rev-vdW-DF2 run on atomic P adsorbed on Rh(211) (remark: this method missed its lab check) finished: formation energy referenced to gas-phase PH3 and H2 = -2.93 eV
transition-state theory on optB88-vdW//r2SCAN+rVV10 run on methylated amorphous SiO2 (a model of SiOCH), with 2.8 Si-CH3 and 1.4 OH per nm², bis(ethylcyclopentadienyl)ruthenium adsorbed on a full inhibitor layer of octylphosphonic acid (bound by OctPO3H2 + OH* → PC8H18O3* + H2O; 0.7 per nm²), 1.45 nm² cell (remark: not checked against measurements; one patch of a glass that a learned potential made; the slab may have a lower form; with estimated vibrations) finished: Arrhenius activation energy for molecular desorption (250 °C) = 1.09 eV, base-10 logarithm of the rate constant for desorption of the intact molecule in s⁻¹ at 150 °C = 5.3, base-10 logarithm of the rate constant for desorption of the intact molecule in s⁻¹ at 250 °C = 7.8, base-10 logarithm of the rate constant for desorption of the intact molecule in s⁻¹ at 350 °C = 9.4